## LaIrPoO6 (P312)
DFT-PBEsol results
elastic constant C44: 55.64 GPa
Poisson's ratio (Hill average): 0.334
longitudinal speed of sound in a polycrystal: 4.919 km/s
transverse speed of sound in a polycrystal: 2.456 km/s
elastic Debye temperature: 335.9 K

## Ag2CdSiSe4 (I-42m, tetragonal)
DFT (r2SCAN) results
mean electron mass: 0.12 m_e

## FrTl2NbS4 (I-42m)
DFT-PBEsol results
hole mass (harmonic mean over directions): 0.640 m_e
elastic constant C11: 59.05 GPa
elastic constant C12: 9.20 GPa
elastic constant C13: 5.51 GPa
elastic constant C33: 34.05 GPa

## ordered Sc0.5In0.25Ga0.25N (P3m1, trigonal), uniaxially strained by +0.8% along [0001]
DFT (r2SCAN) results
lattice constant a: 3.455 Å
lattice constant c: 10.86 Å
density: 4.890 g/cm³
mean distance to the nearest neighbour: 2.057 Å
shortest distance from In to its first shell of neighbours: 2.132 Å
longest distance from In to its first shell of neighbours: 2.211 Å